DFT-r2SCAN run on Si dangling bond back-bonded to one Ge, one O and one Si near the interface of HfO2/SiO2 on Si0.5Ge0.5(001) pseudomorphically strained to Si, 0.4 Å into the Si0.5Ge0.5 from interface 4, the lower (001) face of Si0.5Ge0.5 against SiO2, total charge 0, reaction: Si• + H2 → Si-H + H (remark: one path at one site in one model; the same calculation in HSE06 missed its lab check) finished: reaction energy at infinite separation of reactants and products = 1.02 eV
DFT-r2SCAN run on amorphous In-Zn oxide (In:Zn = 1:1), O atom (bonded to 2 In and 2 Zn; 2.92 Å from the defect) at an O vacancy (charge +2; the missing O was bonded to 2 In and 2 Zn; nearest metals In at 2.2 Å, Zn at 2.3 Å, Zn at 2.5 Å, In at 2.7 Å and Zn at 2.9 Å) (remark: such values missed their lab check; a learned potential made the glass; includes a lasting rearrangement of the glass) finished: nuclear quadrupole coupling constant C_Q of ¹⁷O = -1.97 MHz, quadrupolar asymmetry parameter η_Q = 0.27
PBEsol on r²SCAN geometries run on orthorhombic rhodium monosilicide (Pnma, No. 62), rhodium-site tungsten (W(Rh)), Δμ_i ≤ 0 and vacancy E_f ≥ 0 as the only bounds on the rich limits, no limits from other compounds (remark: not checked against measurements) finished: heat of solution of bulk tungsten at the Rh-rich limit = 2.44 eV, heat of solution of bulk tungsten at the Si-rich limit = 0.67 eV
HSE06 ΔSCF on r²SCAN+rVV10 geometries run on bare monoclinic HfO2(-111), I atom (in I3Ti; bonded to Ti) of reacted TiI4 (split into I3Ti (on Hf and O) and I (on Hf)), coverage 0.76 per nm² (remark: not checked against measurements; other products may be lower) finished: core-level I 3d5/2 binding-energy shift (relative to I bonded to Ti in gaseous titanium tetraiodide) = -2.00 eV
r²SCAN on r²SCAN+rVV10 geometries run on amorphous SiO2 (low density), reaction Si-O + H2 → Si-H + H-O of one molecule with one Si-O bond, site selected as typical, Si–O distance 1.61 Å, first shell of 4 O for the attacked Si and 2 Si for the leaving O, Si–O–Si = 125° (remark: the same calculation in r2SCAN+rVV10 missed its lab check on reaction energies; the glass is a bond-switching model) finished: reaction energy ΔE referenced to the isolated molecule and the bare glass, negative if favorable = 1.82 eV
LAK on r²SCAN geometries run on amorphous In-Ga-Zn oxide (In:Ga:Zn = 3:2:1), O atom (bonded to 2 In and 1 Ga at 1.80 to 2.18 Å), defect-free, quenched sample 8 (remark: such values missed their lab check; a learned potential made the glass) finished: nuclear quadrupole coupling constant C_Q of ¹⁷O = 4.93 MHz
harmonic transition-state theory on optB88-vdW//rev-vdW-DF2 run on Al(CH3)3Cl* + Rh(PF3)2* → Rh(CH3)(PF3)2* + Al(CH3)2Cl* on Rh(100) (remark: the same calculation in rev-vdW-DF2 missed its lab check on barriers; a ligand is bound by another atom than usual; only an estimate, as no saddle converged) finished: log10 of the forward rate constant in site⁻¹ s⁻¹ at 200 °C and unit coverages = 7.1, log10 of the forward rate constant in site⁻¹ s⁻¹ at 300 °C and unit coverages = 8.1, log10 of the forward rate constant in site⁻¹ s⁻¹ at 400 °C and unit coverages = 8.9
LAK on r²SCAN+rVV10 geometries run on 2H-phase WS2 (P63/mmc) with 6.25% substitution of Cl for S (dopant density 2.3×10²¹ cm⁻³), bulk vdW solid, neutral dopant array, undoped-host lattice parameters from r2SCAN+rVV10, site point group 3m, SOC off (remark: not checked against measurements; another form is close in energy, and other methods may prefer it; its carriers are neither clearly free nor bound) finished: lowest majority-spin CBM sublevel shift (doped minus undoped) = -0.591 eV, spectral weight (lowest level of the split CB edge, majority spin) = 18 %, energy shift upon doping of the second-lowest majority-spin level of the split conduction band minimum = -0.238 eV, spectral weight of the second-lowest CBM-derived level (majority spin) = 32 %, change on doping of the energy of the third-lowest level split off the conduction band edge, majority-spin channel = -0.149 eV, share of spectral weight in the third-lowest sublevel of the split CBM, majority spin = 26 %
HSE06 on r²SCAN geometries run on amorphous In-Ga oxide (In:Ga = 1:5), Ga atom (bonded to 4 O; to 5 O without the defect; 2.19 Å from the defect) at an O vacancy with one H 4.1 Å away (charge +1; as H on metal; the missing O was bonded to 3 Ga; the metals nearest to the vacant site are Ga at 2.2 Å, Ga at 2.6 Å, Ga at 2.9 Å, Ga at 3.1 Å and Ga at 3.1 Å) (remark: such values missed their lab check; a learned potential made the glass) finished: ⁷¹Ga quadrupole coupling constant (C_Q) = -16.8 MHz
LDA on r²SCAN+rVV10 geometries run on a shorted capacitor of polar (Pca21) HfO2 (001) between Zr-ended ZrN(111) electrodes, 8 cation planes thick, rock-salt ZrN strained to fit the film, abrupt single-domain model, polarization counted from cubic fluorite (remark: not checked against measurements; the electrode is strained by up to 6.9%) finished: out-of-plane electric field in the film (negative when opposite to the polarization) = -1.9 MV/cm
PBEsol on r²SCAN geometries run on orthorhombic Hf0.5Zr0.5O2 thin film between (111)-oriented TiN electrodes, with 5.6 additional oxygen atoms per square nanometer, Cl on N's site (0.9 Å into the electrode from the electrode's outer plane that the polarization points towards; nearest its centre are Cl at 0.0 Å, Ti at 2.3 Å and Ti at 2.3 Å) in a stack (remark: atoms' shifts narrowly missed their lab check; one small model of the interface; the oxide has a head-to-head domain wall) finished: initial-state ΔBE(N 1s) due to the defect (single atom, lower ΔBE of 2 site types 3.0 Å from defect center) = -0.03 eV, defect-induced initial-state N 1s binding-energy shift for one atom 3.0 Å from the defect center (higher-valued of 2 site types at that distance) = 0.12 eV, defect-induced initial-state N 1s binding-energy shift averaged over 4 atoms 3.1 Å from the defect center (lower-valued of 2 site types at that distance) = 0.07 eV, defect-induced initial-state N 1s binding-energy shift for one atom 3.1 Å from the defect center (higher-valued of 2 site types at that distance) = 0.15 eV, defect-induced initial-state O 1s core-level shift for one atom 3.1 Å from the defect center = -0.09 eV
r²SCAN+rVV10 run on hydroxylated α-Al2O3(0001), with 15.3 bridging OH per nm², band of the bend of OH bonded to two Al (the 3rd highest in wavenumber of 3 such; 2 modes per cell) at the reacting site after the step O-H* + SiPh(OMe)3 → O-SiPh(OMe)2* + MeOH, 1.4 nm² cell (remark: not checked against measurements; the product may have lower forms) finished: per-cell infrared absorption intensity for light polarized normal to the surface = 9.3 km/mol
r²SCAN-D4/SMD//B3LYP-D4 run on the aqueous oxidation of the Si-Si bond of Si(OH)F-Si on an edge of a ten-atom cage cut from silicon and capped with H, as on a (100) face (a cluster model of silicon) by ClO⁻, 3 further explicit waters, etchant at 1 mol/L, an alternative to the lowest path found, one-step oxidation (remark: this method missed its lab check; only the oxidant's O transfer was searched, and its Cl transfer may be much faster) finished: effective activation Gibbs energy at 25 °C (maximum rise above the lowest preceding minimum, reactants included) = 29.5 kJ mol⁻¹
rev-vdW-DF2 run on SiHCl2* on CsCl-structured RuSi(110), Ru/Si-terminated, precovered with 7.2 Cl nm⁻², in-plane cell area 0.97 nm² (remark: the layer rearranges into a higher form than its reference, and a lower one may exist; an adsorbed state may be short-lived) finished: d(Si_ads–Ru_surf), shortest = 2.40 Å, d(H_ads–Ru_surf), shortest = 1.75 Å, r_max(Cl–Si), adsorbate-internal bonds = 2.08 Å, intra-adsorbate Si–H bond length = 1.70 Å
ωB97M-V//ωB97X-D3(BJ) run on gaseous MoFCl5, name: pentachlorofluoromolybdenum (remark: not checked against measurements) finished: vertical electron affinity = 4.89 eV
r²SCAN+rVV10//rev-vdW-DF2 run on dissociation of SiHF* into SiF* and H* on the Si-terminated HfSi(210) surface (lattice parameters b < c < a) (remark: the same calculation in rev-vdW-DF2 missed its lab check) finished: reaction barrier measured from the adsorbed reactant = 0.62 eV